Task: estimate the PBEsol at r2SCAN's lattice result for a N substitutional on O neighboring a Hf substitutional on Ga in β-gallium sesquioxide (No. 12) (charge 0, at a 4-fold site of O and a 6-fold site of Ga, C1 symmetry, local vibrational mode: the only one, mainly a stretch of Ga-N) (remark: its lab check passed, but had no case like this; may lie within the host's longitudinal optical band).
Answer: vibrational frequency in the harmonic approximation 816 cm-1

Task: estimate the r2SCAN ΔSCF on r2SCAN+rVV10 geometries result for a surface Cu atom (bonded to 9 Cu, and to C of the adsorbate; level with the adsorbate-free surface's top heavy atom; one of 3 alike) beside intact adsorbed CN on bare Cu(111) (coverage 1.14 per nm²) (remark: its lab check passed, but had no case like this).
Answer: Cu 2p3/2 core-level binding energy (CLBE, Fermi-level reference, aligned to one measured peak) 932.79 eV, binding energy offset of the copper 2p3/2 photoemission peak from the substrate's own peak -0.01 eV, Cu 2p3/2 CLS in the initial-state approximation, relative to the substrate peak -0.04 eV and relaxation contribution to the Cu 2p3/2 chemical shift with respect to the substrate peak 0.03 eV

Q: What does PBEsol + defect scattering theory give for a Pd substitutional on Si in TiSi$_{2}$ (titanium disilicide) (No. 70) (a < b < c) (remark: not checked against measurements)?
A: The average residual resistivity per at.% over crystal directions, dilute limit is 31.5 μΩ cm per at.%.

Task: estimate the PBE0-D3(BJ)//ωB97X-D3(BJ) result for dissociative ionization of gaseous W(CO)$_{2}$(N$_{2}$) by electron impact to give W(CO)(N$_{2}$) + CO⁺ + 2 e⁻ (remark: not checked against measurements; a ground state's spin is unsure).
Answer: 0 K thermochemical threshold energy 16.81 eV

Task: estimate the r2SCAN on HSE06 geometries result for Co in an interstitial position neighboring Ge on a lattice site in diamond cubic elemental silicon (No. 227) (charge +1, spin 1, about C2v symmetry, nucleus: Co with 9 Si at 2.42 to 2.75 Å and 1 Ge at 2.77 Å, part of the defect and with the most spin) (remark: transition-metal guests' couplings missed their lab check; the orbital term is left out, and may be large; in a test radical the isotropic part was over 25% off the all-electron value).
Answer: A$_{iso}$(⁵⁹Co) -92.8 MHz and ⁵⁹Co anisotropic HFCC T (A$_{∥}$ = a$_{iso}$ + 2T) 0.79 MHz

Q: What does HSE06 on r2SCAN geometries give for an O atom (bonded to 2 In, 1 Ga and 1 Zn at 2.03 to 2.18 Å) in low-density non-crystalline InGaZnO$_{4}$ (mass density 5.53 g/cm³) (defect-free, melt-quenched sample 1) (remark: such values missed their lab check; a learned potential made the glass)?
A: The electric quadrupole coupling constant C_Q of the O-17 nucleus is -2.37 MHz.

Task: estimate the transition-state theory on rev-vdW-DF2//r2SCAN+rVV10 result for the reaction Ru(dmbd)(CO)3 → Ru(dmbd)(CO)2* + CO (Ru(dmbd)(CO)3 = tricarbonyl(2,3-dimethylbutadiene)ruthenium) on amorphous HfO$_{2}$ with 6.7 OH per 100 Å² of surface (1.19 nm² supercell, gas pressure 10 Pa) (remark: this method missed its lab check on sticking probabilities; one patch of a glass that a learned potential made; other bonds change too; the saddle may be that of another motion).
Answer: log₁₀ of the net reaction rate per surface site (s⁻¹) at 150 °C, side reactions ignored -12.9, log₁₀ of the net reaction rate per surface site (s⁻¹) at 250 °C, side reactions ignored -10.7, log₁₀ of the net reaction rate per surface site (s⁻¹) at 350 °C, side reactions ignored -9.2 and log₁₀ of the net reaction rate per surface site (s⁻¹) at 450 °C, side reactions ignored -8.0

Task: estimate the HSE06 result for t-Hf$_{0.5}$Zr$_{0.5}$O$_{2}$:Gd (P42/nmc) with 18.8% Gd on the cation sublattice and 4.69% charge-compensating V_O on the O sublattice (fully relaxed, single Hf$_{13}$Zr$_{13}$Gd$_{6}$O$_{61}$ SQS) (remark: not checked against measurements; the tetragonal cell is distorted, and is tetragonal only on average; nearer to cubic than to tetragonal).
Answer: shortest axis of the pseudocubic unit cell 5.148 Å, intermediate pseudocubic lattice parameter 5.158 Å and longest pseudocubic lattice parameter 5.158 Å

Task: estimate the HSE06 on r2SCAN geometries result for the anti-phase boundary on the (110) plane in InP (indium monophosphide) (No. 216) (after a lateral shift from the ideal structure, 2% in-plane biaxial compressive strain, fault spacing 30 Å) (remark: not checked against measurements).
Answer: calculated BGN 0.308 eV, valence band maximum relative to that of the perfect crystal 0.262 eV, conduction-band-edge shift with respect to the defect-free crystal, ΔE$_{CBM}$ -0.046 eV and calculated reference band gap, defect-free bulk 1.388 eV

Q: What does harmonic transition-state theory on RPBE//rev-vdW-DF2 give for the reaction RhCp(CO)2* → Rh(cyclo[CCHCHCHCH])(CO)2* + H* on Rh(111) (remark: it probably has a faster way to split)?
A: The log10(k$_{f}$/s⁻¹) at 200 °C is 2.0, the log10(k$_{f}$/s⁻¹) at 300 °C is 3.8, the log10(k$_{f}$/s⁻¹) at 400 °C is 5.1 and the reactive sticking coefficient at 300 °C (log10) is -2.3.

Task: estimate the r2SCAN+rVV10 result for wurtzite AlN with 4.17% Be and 4.17% Si on the cation sublattice (fully relaxed, single Al$_{44}$Be$_{2}$Si$_{2}$N$_{48}$ SQS).
Answer: mean Z* of Al normal to the c axis 2.53 e, mean BEC of Al along c 2.69 e, mean Z* of Be normal to the c axis 1.80 e, mean BEC of Be along c 1.88 e, mean Z* of Si normal to the c axis 3.04 e and mean BEC of Si along c 3.20 e

Q: What does HSE06 on r2SCAN geometries give for an In atom (bonded to 6 O; 2.78 Å from the defect) at interstitial H (charge +1; as a hydroxyl; nearest metals Zn at 2.3 Å, Zn at 2.6 Å, Zn at 2.7 Å, In at 2.8 Å and In at 2.8 Å) in amorphous In-Ga-Zn oxide (In:Ga:Zn = 4:2:3) (remark: such values missed their lab check, which had only other elements; a learned potential made the glass)?
A: The quadrupole coupling constant C_Q of ¹¹⁵In is 167 MHz.